DFT-r2SCAN run on niobium platinum silicide NbPtSi (Pnma), (010) surface plane, 5.7 Å thick layer finished: work function = 4.60 eV
DFT-r2SCAN run on AlV4C2P(11-20) surface (P-6m2), 7.4 Å thick layer finished: work function = 4.06 eV
DFT (LDA) run on HfNb2C3 (P-3m1), (10-10) surface, 8.3 Å film finished: work function = 4.52 eV
DFT-PBEsol run on Ni7Al (I4/mmm), (100) surface, 7.0 Å film finished: work function = 4.94 eV
DFT-HSE06 run on Ta4FeRh intermetallic, film, in (101) orientation,, ~8 Å thick (remark: doubtful: this k-mesh is coarse for a metal) finished: work function = 4.36 eV
DFT-PBEsol run on Fe4Ni3 intermetallic (R3m), (11-20) surface plane, 3.7 Å thick layer finished: work function = 4.31 eV
DFT-HSE06 run on Au8ZnAl2 intermetallic (P-1), (001) surface plane, 13.2 Å thick layer finished: work function = 4.92 eV
DFT-r2SCAN run on Ti3Ru2Pt (P4/mmm), (110) surface, 4.4 Å film finished: work function = 4.26 eV
HSE03 run on Pd4Au2Cu5 (C2/m), (100) surface, 12.8 Å film finished: work function = 4.69 eV
DFT-HSE06 run on L12 CuPd3(111) surface, 11.0 Å thick layer finished: work function = 5.15 eV
DFT-r2SCAN run on TaMo5 intermetallic (P-3m1), (11-20) surface plane, 4.5 Å thick layer finished: work function = 4.46 eV
DFT-r2SCAN run on W2NbS5Te (Cm), atomically thin sheet, 2-layer-thick film (remark: doubtful) finished: work function = 5.35 eV
DFT-r2SCAN run on La2In intermetallic (Pnma), (010) surface plane, 11.1 Å thick layer finished: work function = 3.08 eV
DFT-HSE06 run on silver telluride Ag2Te3 (Immm), (010) surface plane, 13.0 Å thick layer (remark: doubtful) finished: work function = 3.83 eV
DFT-r2SCAN run on cesium rhodium arsenide CsRh2As2 (I4/mmm), (101) surface plane, 7.7 Å thick layer finished: work function = 3.87 eV
DFT-r2SCAN run on ordered WGe0.5Si1.5(010) surface (P2_1/m), 9.1 Å thick layer finished: work function = 4.36 eV
PBEsol+D3(BJ) run on Au5Ag4Ge (P4/mmm), (101) surface, 5.7 Å film finished: work function = 4.82 eV
DFT-HSE06 run on BaPdIn intermetallic (C2/m), (001) surface plane, 11.4 Å thick layer finished: work function = 2.19 eV
DFT-HSE06 run on LaHfRh2 (P4/mmm), (110) surface, 9.2 Å film finished: work function = 3.22 eV
DFT (LDA) run on IrRh3 intermetallic, film, in (111) orientation,, around 11 angstroms thick, outermost iridium swapped out for cobalt finished: work function = 5.43 eV
HSEsol run on TaNi4Ga intermetallic (C2/m), (010) surface plane, 3.9 Å thick layer finished: work function = 4.79 eV
rMS-RPBEl run on manganese antimonide Mn3Sb, film, in (111) orientation,, around 9 angstroms thick, outermost manganese swapped out for rhodium finished: work function = 4.36 eV
SCAN+rVV10 run on Ba4As2O(100) surface (I4mm), 7.6 Å thick layer finished: work function = 2.57 eV
DFT-r2SCAN run on Sc3Se2S(001) surface (Immm), 5.7 Å thick layer finished: work function = 3.07 eV
DFT (LDA) run on V4NiGa (Cmmm), (010) surface, 6.2 Å film finished: work function = 5.52 eV
DFT-r2SCAN run on WAgCu intermetallic, film, in (100) orientation,, ~11 Å thick finished: work function = 4.36 eV
HISS run on ordered MnAs0.5Sb0.5(11-20) surface (P-6m2), 3.7 Å thick layer finished: work function = 4.95 eV
DFT-HSE06 run on Ni2InSn2, (100) film, about 9 Å thick ({100} on the underlying tetragonal axes), with Bi for the outermost Sn finished: work function = 4.13 eV
DFT-PBEsol run on SrMgAu intermetallic (Pnma), (010) surface plane, 8.9 Å thick layer finished: work function = 3.09 eV
DFT-HSE06 run on hafnium tungsten silicide Hf2WSi2 (P4/mbm), (100) surface plane, 13.2 Å thick layer finished: work function = 4.12 eV
optB88-vdW run on Sn2Ge3C(11-20) surface (P3m1), 5.9 Å thick layer finished: work function = 4.49 eV
r²SCAN+SOC run on ordered Ta0.125Nb0.875(100) surface (I4/mmm), 9.2 Å thick layer finished: work function = 4.62 eV